Calculated properties

Experimentally, FePd (CuAuI type, P4/mmm) at ambient pressure has an ordered moment of 2.85 μB (for Fe). At the DFT (r2SCAN) level, FePd (Pm-3m) (at 4.5 GPa) (remark: not the ground state) shows a density of states within about 0.2 eV of the Fermi level of 1.037 states/eV per atom, a mean Fermi velocity of 3.373 10⁵ m/s, a spin polarisation near the Fermi level of -77.16 % and a largest spin moment on one atom of 3.271 μB.

At the DFT (r2SCAN) level, ordered Hf0.5Ti0.5N (Pmmn, No. 59) ((001) plane strained biaxially by -0.75%) shows a density of states within about 0.2 eV of the Fermi level of 0.353 states/eV per atom.

According to revTPSS, Ru3Si2Y (P6/mmm, No. 191) ((11-20) plane strained biaxially by -0.5%) has a density of states within about 0.2 eV of the Fermi level of 0.889 states/eV per atom.

According to GFN1-xTB (tight binding), ordered Si2.5Ge0.5C2 (R3m, No. 160) (12 GPa) (remark: doubtful: it relaxed to a cell whose proportions differ from the given one's by over 8%) has a density of states within about 0.2 eV of the Fermi level of 0.094 states/eV per atom.

According to DFT-PBEsol, ordered In0.5Al0.5Bi (Pmm2, No. 25) (at the lattice parameters of InAlSb2) has a density of states within about 0.2 eV of the Fermi level of 0.422 states/eV per atom and a mean Fermi velocity of 9.663 10⁵ m/s.

At the WC level, ZnGa2 (Fm-3m) shows a density of states within about 0.2 eV of the Fermi level of 0.333 states/eV per atom and a mean Fermi velocity of 13.24 10⁵ m/s.

At the DFT (LDA) level, CHf3N3Zr (R3m, No. 160) (+1% axial strain in the [0001] direction) shows a density of states within about 0.2 eV of the Fermi level of 0.274 states/eV per atom, an energy relative to the unstrained cell of 1.412 meV/atom and a uniaxial stress, positive in tension of 3.890 GPa.

At the DFT-PBEsol level, C3GePb4 (Amm2, No. 38) shows a density of states within about 0.2 eV of the Fermi level of 0.188 states/eV per atom.